DFT results

At the HSE06 hybrid DFT level, a Si vacancy near the interface of nitrided SiO2 on the polar faces of 4H-SiC (0.6 Å into the 4H-SiC from interface 1, the Si face, (0001), of 4H-SiC against nitrided SiO2, at a site bonded to 3 C + 1 N) (remark: one site in one model; a metastable level; a broken-symmetry spin state; this method missed its lab check) shows a trap energy ET − EV for the -1/-2 transition, with EV of 4H-SiC of 2.04 eV, a -1/-2 ionization level below the CBM of 4H-SiC of 1.09 eV, a -1/-2 CTL referenced to the VBM of amorphous SiO2 of 4.60 eV and a separation between the amorphous SiO2 conduction-band edge and the -1/-2 trap level, EC − Et of 2.88 eV.